{"formula": "tetragonal Nb₄CN₄", "sg": "I4/m, no. 87", "xc": "DFT (PBE)", "density of electronic states g(E) within roughly 0.4 eV on either side of the Fermi level [states/eV per atom]": 0.233, "excess enthalpy over a mechanical mixture of I4/m Nb₄N₅ and I4/m Nb₄C₅ [meV atom⁻¹]": -3.389}
{"formula": "tetragonal titanium dihydride", "case": "O_H center, 25% O", "xc": "DFT (LDA)", "density of electronic states g(E) within roughly 0.4 eV on either side of the Fermi level [states/eV per atom]": 0.363}
{"formula": "trigonal ruthenium iridium nickel silicide (RuIr₃Ni₂Si₃)", "sg": "P3m1, no. 156", "case": "Ag_Ir center (next to 3 Ni, 1 Ru and 6 Si), 1 in 12", "xc": "DFT (r2SCAN)", "density of electronic states g(E) within roughly 0.4 eV on either side of the Fermi level [states/eV per atom]": 0.653}
{"formula": "tetragonal thorium aluminum hydride (Th₂AlH₄)", "sg": "I4/mcm, no. 140", "case": "neutral V_H center, 42-atom cell", "xc": "optB88-vdW", "density of electronic states g(E) within roughly 0.4 eV on either side of the Fermi level [states/eV per atom]": 0.325}
{"formula": "trigonal TaWS₂Se₂", "sg": "P3m1, no. 156", "case": "As_Se center (next to 3 Ta), 12.5% As", "xc": "DFT (LDA)", "density of electronic states g(E) within roughly 0.4 eV on either side of the Fermi level [states/eV per atom]": 0.386}
{"formula": "V6BiSb3", "sg": "R3m", "xc": "DFT (PBEsol)", "density of electronic states g(E) within roughly 0.4 eV on either side of the Fermi level [states/eV per atom]": 0.869}
{"formula": "Hf4CN3", "sg": "Pm-3m", "xc": "optB88-vdW", "density of electronic states g(E) within roughly 0.4 eV on either side of the Fermi level [states/eV per atom]": 0.277}
{"formula": "orthorhombic hafnium molybdenum nitride (Hf₃MoN₄)", "sg": "Pmn2₁, no. 31", "case": "Nb_Hf center (site 1 of 3), 8.33% Nb", "xc": "DFT (PBEsol)", "density of electronic states g(E) within roughly 0.4 eV on either side of the Fermi level [states/eV per atom]": 0.366}
{"formula": "rhombohedral intermetallic PtCuAl₄", "sg": "R3̄m, no. 166", "case": "neutral V_Al center (4-fold site), 24-atom cell", "xc": "AM05", "density of electronic states g(E) within roughly 0.4 eV on either side of the Fermi level [states/eV per atom]": 0.330}
{"formula": "trigonal tantalum molybdenum nitride (TaMoN₂)", "sg": "P3m1, no. 156", "case": "neutral Mo_Ta center (site 1 of 2), 32-atom cell", "xc": "DFT (PBEsol)", "density of electronic states g(E) within roughly 0.4 eV on either side of the Fermi level [states/eV per atom]": 0.380}
{"formula": "orthorhombic ordered WGe₀.₅Si₁.₅", "sg": "Amm2, no. 38", "case": "neutral Ge_Si center (next to 3 Ge, 2 Si and 5 W), 36-atom cell", "xc": "LAK", "density of electronic states g(E) within roughly 0.4 eV on either side of the Fermi level [states/eV per atom]": 0.119}
{"formula": "monoclinic NbW₃Se₇S", "sg": "Pm, no. 6", "xc": "DFT (r2SCAN)", "density of electronic states g(E) within roughly 0.4 eV on either side of the Fermi level [states/eV per atom]": 0.352}
{"formula": "cubic intermetallic Be₄CuZn", "sg": "F4̄3m, no. 216", "xc": "DFT (PBEsol)", "density of electronic states g(E) within roughly 0.4 eV on either side of the Fermi level [states/eV per atom]": 0.158}
{"formula": "CuO", "sg": "P42/mmc", "xc": "PBEsol+D3(BJ)", "density of electronic states g(E) within roughly 0.4 eV on either side of the Fermi level [states/eV per atom]": 0.568}
{"formula": "Sn3SbAs2", "sg": "Immm", "xc": "PBEsol+D3", "density of electronic states g(E) within roughly 0.4 eV on either side of the Fermi level [states/eV per atom]": 0.452}
{"formula": "MgPt3N3F3", "sg": "Pm", "xc": "DFT (PBE)", "density of electronic states g(E) within roughly 0.4 eV on either side of the Fermi level [states/eV per atom]": 0.328}
{"formula": "bcc vanadium", "case": "neutral Cᵢ center, 32-atom cell", "xc": "LAK", "density of electronic states g(E) within roughly 0.4 eV on either side of the Fermi level [states/eV per atom]": 1.324}
{"formula": "tetragonal intermetallic YPtGa₃", "sg": "I4̄m2, no. 119", "case": "neutral V_Ga center (4-fold site), 25-atom cell", "xc": "DFT (PBEsol)", "density of electronic states g(E) within roughly 0.4 eV on either side of the Fermi level [states/eV per atom]": 0.465}
{"formula": "Zr₂InC MAX phase", "sg": "P6₃/mmc, no. 194", "case": "neutral Nᵢ center, 32-atom cell", "xc": "DFT (PBE)", "density of electronic states g(E) within roughly 0.4 eV on either side of the Fermi level [states/eV per atom]": 0.357}
{"formula": "tetragonal molybdenum disilicide", "xc": "DFT (PBE)", "density of electronic states g(E) within roughly 0.4 eV on either side of the Fermi level [states/eV per atom]": 0.126}
{"formula": "TaWS3Se", "sg": "P3m1", "case": "P substituting for S (site 1 of 3), 8.33% P", "xc": "DFT (LDA)", "density of electronic states g(E) within roughly 0.4 eV on either side of the Fermi level [states/eV per atom]": 0.448}
{"formula": "1T-TaSe2", "sg": "P-3m1", "case": "Ti substituting for Ta, under -3% of biaxial strain in the (0001) plane, 1 in 9", "xc": "PBE+D3(BJ)", "density of electronic states g(E) within roughly 0.4 eV on either side of the Fermi level [states/eV per atom]": 0.458}
{"formula": "ordered NbSe₀.₅Te₁.₅", "case": "freestanding sheet", "xc": "DFT (PBE)", "density of electronic states g(E) within roughly 0.4 eV on either side of the Fermi level [states/eV per atom]": 0.756}
{"formula": "fcc zirconium", "case": "neutral Zrᵢ center, 27-atom cell", "xc": "DFT (PBE)", "density of electronic states g(E) within roughly 0.4 eV on either side of the Fermi level [states/eV per atom]": 1.284}
{"formula": "titanium mononitride", "case": "H_N center, 1 in 16", "xc": "DFT (PBEsol)", "density of electronic states g(E) within roughly 0.4 eV on either side of the Fermi level [states/eV per atom]": 0.408}
{"formula": "tetragonal FeCu₃Co₄Mn₄Ni₄", "sg": "I4mm, no. 107", "xc": "DFT (PBEsol)", "density of electronic states g(E) within roughly 0.4 eV on either side of the Fermi level [states/eV per atom]": 0.969, "spin polarisation of the electronic states near the Fermi level [%]": 4.27, "highest spin moment of any atom [Bohr magnetons]": 2.797}
{"formula": "L21 Ru₂FeSn", "case": "neutral Fe_Sn center, 32-atom cell", "xc": "DFT (PBEsol)", "density of electronic states g(E) within roughly 0.4 eV on either side of the Fermi level [states/eV per atom]": 0.819, "spin polarisation of the electronic states near the Fermi level [%]": 29.02, "total magnetization of the cell [Bohr magnetons]": 35.77, "highest spin moment of any atom [Bohr magnetons]": 3.014}
{"formula": "rhombohedral Zr₆CN₃", "sg": "R3, no. 146", "case": "F_N center (site 3 of 3), 1 in 9", "xc": "DFT (r2SCAN)", "density of electronic states g(E) within roughly 0.4 eV on either side of the Fermi level [states/eV per atom]": 0.474}
{"formula": "triclinic intermetallic PtAu₃Ag", "sg": "P1, no. 1", "xc": "DFT (PBEsol)", "density of electronic states g(E) within roughly 0.4 eV on either side of the Fermi level [states/eV per atom]": 0.347, "excess enthalpy over a mechanical mixture of C2/m Au₄Ag and C2/m Pt₄Ag [meV atom⁻¹]": 9.369}
{"formula": "trigonal ordered Sn₀.₂₅Ge₀.₇₅", "sg": "P3m1, no. 156", "xc": "vdW-DF-cx", "remark": "doubtful", "density of electronic states g(E) within roughly 0.4 eV on either side of the Fermi level [states/eV per atom]": 0.129}
{"formula": "tetragonal barium germanide (Ba₅Ge₃)", "sg": "P4/ncc, no. 130", "case": "neutral Geᵢ center, 32-atom cell", "xc": "rev-vdW-DF2", "density of electronic states g(E) within roughly 0.4 eV on either side of the Fermi level [states/eV per atom]": 0.622}
{"formula": "rhombohedral intermetallic Y₃Au₄", "sg": "R3̄, no. 148", "xc": "DFT (PBEsol)", "density of electronic states g(E) within roughly 0.4 eV on either side of the Fermi level [states/eV per atom]": 0.610}